## bare rutile TiO2(110), ordered monolayer of the phosphonic acid C11H25O3P (R-PO(OH)2 → RPO3H* + H*, R = undecyl, H* on a surface anion), 3.49 molecules per nm², 2 per cell
rev-vdW-DF2 results
remark: this kind of calculation missed its lab check; sensitive to the slab's thickness; such tilts were far too large; protons moved, so the layer isn't quite the equation's product
mean tilt of the tails from the surface normal: 52 degrees

## PtAl<sub>2</sub> in Fm-3m
PBEsol on rescaled r2SCAN geometries results
remark: not checked against measurements
bulk ballistic conductance per area at 300 K (along [110]): 0.890 ×10¹⁵ S/m²

## RuSi in Pm-3m, V_Si–Ar complex, Ar coordinated by 8 Ru and 6 Si, vacancy formation energy included, Ar referenced to Ar gas and removed Si to elemental Si
r2SCAN+rVV10 on rescaled r2SCAN geometries results
remark: not checked against measurements
solution energy (without zero-point energy): 7.36 eV
solution energy (with zero-point energy from r2SCAN): 7.41 eV

## SiO<sub>2</sub> on a 4H-SiC(1-100) substrate, O atom (bonded to 2 Si at 1.64 to 1.75 Å with an angle of 106°; 3.0 Å from the defect's centre; 2.1 Å into the amorphous SiO2 from the interface) at interstitial H (charge -1; 1.2 Å into the amorphous SiO2 from the interface) in a stack
r2SCAN ΔSCF on HSE06 geometries results
remark: atoms' shifts narrowly missed their lab check; one small model of the interface; its carriers may lie in a trap of the stack's own; atoms move off their sites; the H stays a proton, with its electrons on the stack's own atoms
core-level O 1s binding-energy shift (relative to the mean line inside the amorphous SiO2 without the defect): -2.46 eV